[r2SCAN+SOC] infinite-layer SrCuO2, germanium atom occupying a copper lattice site (GeCu), substituted fraction x = 1/8: mean density of states in a window of roughly ±0.4 eV centred on E_F = 0.140 states/eV per atom
[HSEsol] W2Mo2GeSi7 (P4mm): mean density of states in a window of roughly ±0.4 eV centred on E_F = 0.074 states/eV per atom
[AM05] BaInP (P4/nmm, no. 129), neutral indium-on-barium antisite (InBa), 24-atom supercell (remark: doubtful: the average over energy may be far from the value at the Fermi level itself, and can even change the other way): mean density of states in a window of roughly ±0.4 eV centred on E_F = 0.313 states/eV per atom
[HSE06+D3(BJ)] 1T-VS2, silver atom occupying a vanadium lattice site (Ag_V), substituted fraction x = 1/9: mean density of states in a window of roughly ±0.4 eV centred on E_F = 0.156 states/eV per atom, DOS spin polarization near E_F = 3.60 %, net spin magnetisation per cell = 6.857 μB, largest local spin magnetic moment μ_spin = 1.167 μB
[rev-vdW-DF2] Zr6CoIn2 (P-62m, no. 189): mean density of states in a window of roughly ±0.4 eV centred on E_F = 1.174 states/eV per atom
[TM] TiTaNbRu3 (P4mm), neutral Ta-on-Ti antisite, 24-atom cell: mean density of states in a window of roughly ±0.4 eV centred on E_F = 0.735 states/eV per atom
[r2SCAN meta-GGA] Hf4PtAu7Al4 (Imm2, no. 44), near configuration: mean density of states in a window of roughly ±0.4 eV centred on E_F = 0.269 states/eV per atom
[r2SCAN meta-GGA] Ba3Ti2O6 (I4/mmm, no. 139), cadmium atom occupying a titanium lattice site (CdTi), substituted fraction x = 1/6 (remark: doubtful: the average over energy may be far from the value at the Fermi level itself, and can even change the other way): mean density of states in a window of roughly ±0.4 eV centred on E_F = 0.228 states/eV per atom